HfZrO4 (space group Pc), substitutional nitrogen on the oxygen site paired with substitutional nitrogen on the oxygen site, polar orthorhombic phase, Hf and Zr in alternate (001) planes, charge -1, spin 1/2, on the O site with 2 Hf and 1 Zr at a mean 2.11 Å and the O site with 2 Hf and 2 Zr at a mean 2.19 Å, about C1 symmetry, nucleus: O with 2 Hf at 2.04 to 2.16 Å and 1 Zr at 2.15 Å, 2.68 Å from the atom with the most spin / PBEsol on HSE06 geometries (remark: this charge is never the stable one) / isotropic ¹⁷O hyperfine coupling a -11.2 MHz / axial ¹⁷O hyperfine coupling b (A∥ = a + 2b) -8.65 MHz / quadrupole coupling eQVzz/h of ¹⁷O 1.45 MHz / net spin on the atom (in its Voronoi cell) 0.054 electrons
low quartz (SiO2), substitutional hafnium on the silicon site paired with substitutional nitrogen on the oxygen site, charge +2, spin 1/2, about C1 symmetry, nucleus: O with 1 Si at 1.63 Å and 1 Hf at 1.91 Å, 2.74 Å from the atom with the most spin / r2SCAN on HSE06 geometries (remark: in a test radical the isotropic part was over 25% off the all-electron value) / isotropic ¹⁷O hyperfine coupling a -7.85 MHz / axial ¹⁷O hyperfine coupling b (A∥ = a + 2b) -3.80 MHz
HfO2 (space group Pca2_1), substitutional carbon on the oxygen site paired with substitutional silicon on the hafnium site, charge -1, spin 1/2, on the O site with 4 Hf at a mean 2.18 Å, about C1 symmetry, nucleus: O with 3 Hf at 2.03 to 2.10 Å, 2.48 Å from the atom with the most spin / HSE06 (remark: this charge is never the stable one; the electron may be partly the host's own) / isotropic ¹⁷O hyperfine coupling a -42.5 MHz / axial ¹⁷O hyperfine coupling b (A∥ = a + 2b) -10.1 MHz / quadrupole coupling eQVzz/h of ¹⁷O -0.76 MHz / field-gradient asymmetry η 0.65 / net spin on the atom (in its Voronoi cell) 0.068 electrons / net s spin on the atom (in its PAW sphere) 0.005 electrons
θ-Al2O3 (space group C2/m), substitutional gallium on the aluminum site paired with substitutional nitrogen on the oxygen site, charge 0, spin 1/2, on the Al site with 4 O at a mean 1.77 Å and the O site with 3 Al at a mean 1.79 Å, about C1 symmetry, nucleus: O with 3 Al at 1.76 to 1.88 Å, 2.9 Å from the atom with the most spin / HSE06 / isotropic ¹⁷O hyperfine coupling a -4.14 MHz / axial ¹⁷O hyperfine coupling b (A∥ = a + 2b) -3.79 MHz / quadrupole coupling eQVzz/h of ¹⁷O 3.68 MHz / field-gradient asymmetry η 0.33 / net spin on the atom (in its Voronoi cell) 0.021 electrons / net s spin on the atom (in its PAW sphere) 0.001 electrons
m-ZrO2, substitutional ruthenium on the zirconium site, charge 0, spin 1, about C1 symmetry, nucleus: O with 1 Ru at 1.98 Å and 2 Zr at 2.07 to 2.09 Å, 1.98 Å from the atom with the most spin / r2SCAN on HSE06 geometries (remark: in a test radical the isotropic part was over 25% off the all-electron value) / isotropic ¹⁷O hyperfine coupling a -1.84 MHz / axial ¹⁷O hyperfine coupling b (A∥ = a + 2b) -2.98 MHz
monoclinic Ga2O3, substitutional chlorine on the oxygen site paired with substitutional iron on the gallium site, charge +1, spin 5/2, on the O site with 3 Ga at a mean 1.91 Å and the Ga site with 6 O at a mean 2.00 Å, about C1 symmetry, nucleus: O with 3 Ga at 1.88 to 2.04 Å and 1 Fe at 2.13 Å, 2.13 Å from the atom with the most spin / HSE06 / isotropic ¹⁷O hyperfine coupling a -9.43 MHz / axial ¹⁷O hyperfine coupling b (A∥ = a + 2b) -2.49 MHz / quadrupole coupling eQVzz/h of ¹⁷O -2.10 MHz / field-gradient asymmetry η 0.61 / net spin on the atom (in its Voronoi cell) 0.073 electrons / net s spin on the atom (in its PAW sphere) 0.006 electrons